DFT results

With r²SCAN, we obtain for an excess Ca atom in non-crystalline Si3N4 (charge state +2, averaged over the lowest-energy site in each cell) (remark: a learned potential made the glass; the guest binds to a flaw of the glass in some cells) a q_Bader(Ca) of 1.56 e and a M_tot of 0 μ_B.
Calculations on an interstitial Ca atom in amorphous hydrogenated silicon carbonitride, a-SiCN:H, containing 39 at.% H (q = 0, mean over supercells) with r²SCAN (remark: the glass is a bond-switching model) yield a Ca Bader charge, initial configuration of migration of 1.53 e, a total magnetisation at the starting point of the migration path of 0 μ_B, a nearest-neighbor distance of Ca in the initial state of migration of 2.25 Å and a strain energy of the glass in the initial state of migration of 4.55 eV.
With r²SCAN, we obtain for an additional calcium atom in an a-C:H matrix with 36 atomic percent hydrogen (q = +1, mean over supercells) (remark: the glass is a bond-switching model) a Bader charge of Ca at the highest-energy point of the migration path of 1.30 e, a total spin magnetic moment at the top of the migration barrier of 1 μ_B, a distance between Ca and the closest neighboring atom in the activated state of migration of 2.10 Å and a host strain energy at the saddle point of the hop of -0.24 eV.